Calculated properties

Crystal; Symmetry; System; expt.; Functional; Remark; Result
LaNi8P2; C2/m; neutral Ni vacancy (next to 9 Ni and 1 P), 33-atom cell; -; HSE06; -; DOS within ~0.4 eV of EF 0.426 states/eV per atom
CdInGaO4; Cm; F_O (next to 2 Cd, 1 Ga and 1 In), site fraction 1/16; -; HSE06; doubtful: it includes the strain energy of another functional's geometry; energy of substitution -0.48 eV
beta-Ga2Se3; Cc; Cd substituting for Ga (site 2 of 2), 1 in 20; undoped Ga2Se3 (β, Cc): band gap = 1.96 eV (300 K, indirect, electroabsorption); HSE06; -; "calculated widest gap in the density of states around EF 1.579 eV; total magnetic moment per cell 1 μB; max. atomic spin moment ms 0.324 μB"
(110)-oriented HfPdCu surface; I4mm; 7.1 Å slab; -; BEEF-vdW; -; E_vac − EF 4.39 eV
(100)-oriented orthorhombic perovskite YGaO3 surface; -; 5.5 Å slab; -; HSE06; -; calculated Eg^dir 4.174 eV
Ga6PAs5; Cm; -; -; r²SCAN; -; atomic volume 22.3 A^3/atom
K2VBr6; C2/m; -; -; r2SCAN+SOC; -; magnetic moment 0.11 μ_B/atom
BaSe2S; P-421m; -; -; r²SCAN; -; calculated Eg^dir 1.384 eV
SrInAlGe2; P3m1; Tl_Al, site fraction 1/9; -; rev-vdW-DF2; doubtful: it includes the strain energy of another functional's geometry; energy of substitution 0.61 eV
Ta5Sn; -; (010) film, about 14 Å thick ({110} on the underlying cubic axes), with V for the outermost Ta; -; HSE06; -; calculated Eg 0.00 eV
Ag6SnSb; P4/mmm; In substituting for Sn, 1 in 4; -; AM05; doubtful: it includes the strain energy of another functional's geometry; energy of substitution -0.02 eV
LaIrAl6; P4/mmm; Ir_La^{×}, 32-atom cell, chemical potentials of the pure elements; -; vdW-DF-cx; doubtful: it includes the strain energy of another functional's geometry; energy of formation 4.45 eV
hexagonal CrSi2; -; Cl_Si, site fraction 1/18; -; PBEsol; -; "total magnetic moment per cell 0.968 μB; max. atomic spin moment ms 0.547 μB"
VSe2H; R3m; -; -; HSE12; -; median of the optical transition energies 4.253 eV
Ca8As5Se; I-4; -; -; r²SCAN; -; "lattice constant a 8.911 Å; unit cell dimension c 8.927 Å"
WMo3C2; P2; V_C^{×} (site 4 of 4), 24-atom cell, chemical potentials of the pure elements; -; HSE06; doubtful: it includes the strain energy of another functional's geometry; energy of formation 1.22 eV